First-principles data

Task: estimate the ωB97M-V/SMD//B3LYP-D4 result for TS1 for Ga-P hydrolysis of Ga(OH)₂(H₂O)-PH₂ (GaP cluster model) in water (no further explicit waters, etchant at 1 mol/L, hydrolysis; at this point: 2 H transfers).
Answer: Wiberg bond order between the central Ga and the leaving P 0.75, IAO-derived charge of the gallium center 1.17 e and q_IAO(leaving P) -0.05 e

Task: estimate the ωB97M-V/SMD//B3LYP-D4 result for the third intermediate in the aqueous oxidation of the Ga-P bond of GaCl2(H2O)-PH2 (a cluster model of GaP) by H2O2 (3 further explicit waters, etchant at 1 mol/L, multistep oxidation; at this point: with the bond whole and a new group other than water on the metal after the oxidant has split).
Answer: Wiberg bond order between the central Ga and the leaving P 0.68, IAO-derived charge of the gallium center 0.85 e and q_IAO(leaving P) 0.84 e